First-principles data

r2SCAN+rVV10 predicts that the reaction O-H* + Ti(NMe2)4 → O-Ti(NMe2)3* + HNMe2 (first ligand exchange) on hydroxylated monoclinic ZrO2(-111), with 2.3 terminal OH, 2.3 bridging OH and 2.3 H2O per nm² (1.33 nm² cell) has a net charge of the reacting H atom from Bader analysis of the transition state of 0.56 e, a net charge of the reacting Ti atom from Bader analysis of the transition state of 2.05 e and a net charge of the reacting N atom from Bader analysis of the transition state of -1.22 e.